compound  space group  case  theory  electron work function [eV]
Cu2 Pd1 Sc2 (101)  I4/mmm  t_film = 9.6 Å  v2-sregTM  3.45